Task: estimate the r2SCAN+rVV10 result for Ag2Be2SnS5 (Cc).
Answer: density 4.43 g cm⁻³, E_hull (compound itself excluded from the hull) 69 meV atom⁻¹ and cohesive energy of the solid 3.92 eV/atom

Task: estimate the r2SCAN+U result for ZnFe4GaO8 (R3m, No. 160).
Answer: net spin moment 0.0 Bohr magnetons per atom

Task: estimate the r2SCAN+rVV10 result for Ni4Bi2S (C2/m).
Answer: theoretical band gap Eg 0.0 eV

Q: What does r²SCAN give for Mg2TaO4 (P2) (no spin)?
A: The theoretical band gap Eg is 0.9 eV.

Task: estimate the r2SCAN+rVV10 result for the (100) surface of KTaMoO6 (P4bm).
Answer: γ_surf 0.9 J/m2

Task: estimate the r2SCAN+rVV10 result for YCuNiS4 (P21/m, No. 11) (remark: the magnetic order is undecided).
Answer: net spin moment 0.0 Bohr magnetons per atom

Task: estimate the GGA-PBEsol result for the Ti2CoPd5 (1 1 0) surface (Cmcm, No. 63).
Answer: γ_surf 2.2 J/m2

Q: What does r2SCAN+U give for Sr2YMnO5 (P-42m, No. 111)?
A: The density is 4.77 g cm⁻³ and the E_hull (compound itself excluded from the hull) is 148 meV atom⁻¹.

Task: estimate the PBEsol-1/2 on Au 6s result for B2 caesium auride (shells: Au 6s).
Answer: minimum direct gap minus fundamental gap (PBEsol-1/2 on Au 6s) 0.55 eV

Task: estimate the r2SCAN+rVV10 result for InNbF8 (P21212).
Answer: formation energy -3.1 eV/atom

Q: What does r²SCAN give for SrLa2ZnO5 (C2/m)?
A: The formation energy is -3.1 eV/atom.

Q: What does r2SCAN+rVV10 give for Pt3SnSe6 (Pm, No. 6) (no spin)?
A: The average volume per atom is 22 Å^3/atom.